First-principles data

W-on-Hf substitution near the interface between an amorphous HfO2 overlayer and a WSe2 monolayer, site in the amorphous HfO2 film, 1.8 Å off interface 1, CN = 5 (O) by HSE06+D3(BJ) (remark: one site in one model; one charge is only metastable; includes a wider rearrangement of the stack; not converged with the cell's size; this method missed its lab check) => unrelaxed -2 → -1 transition level above the valence band of monolayer WSe2 0.86 eV, structural relaxation energy after vertical charging, q = -2 to q = -1 0.90 eV, mass-weighted atomic displacement on charge capture or emission, ΔQ (-1/-2) 3.9 amu^½ Å